First-principles data

Compound & System & Method & Remark & Surface ionization energy at the positive end of the polarization [eV] & Ionization energy of the negative polar surface [eV] & χ (P⁺ surface) [eV] & Electron affinity (EA) on the face with negative polarisation charge [eV] & Computed band gap E$_{g}$ (counting any surface states) [eV] \\
\hline
isolated slab with 8 metal-atom layers built from bulk ferroelectric Pca21 Hf$_{0.5}$Zr$_{0.5}$O$_{2}$ in the (011) orientation & 3 OH⁻ attached to the positive polar surface and 3 H⁺ to the negative one per 75 Å², 1×2 in-plane supercell, polar c axis, Hf planes alternating with Zr planes & one-shot HSE06 on r²SCAN+rVV10 orbitals and geometries & not checked against measurements; it may have no barrier to the lower form; sensitive to the arrangement of H; only metastable; the k-mesh can miss a band edge & 7.00 & 7.18 & 1.88 & 2.07 & 5.11 \\